Computed values

amorphous InGaZnO4 (cooled at 270 K/ps), In atom (bonded to 4 O; to 5 O without the defect; 2.70 Å from the defect) at an O vacancy holding one H (charge +1; as H on metal; the missing O was bonded to 1 In, 1 Ga and 2 Zn; nearest metals Ga at 1.9 Å, Zn at 2.4 Å, Zn at 2.5 Å, In at 2.8 Å and Ga at 3.3 Å) / r2SCAN (remark: such values missed their lab check, which had only other elements; a learned potential made the glass) / nuclear quadrupole interaction constant C_Q(¹¹⁵In) -474 MHz / asymmetry η_Q of the quadrupole coupling tensor 0.86